Computed values

- Nb₃CrFe₈ (Cm, no. 8), gold incorporated on the iron sublattice (site 1 of 4), on 1 of 24 sublattice sites: PET-OMat-S (machine-learned potential) energy of substitution 0.64 eV
- half-Heusler ZrIrAs (F4̄3m, no. 216): HSE06 calculated largest energy gap near the Fermi level 1.197 eV, calculated E_LUMO − E_HOMO 1.197 eV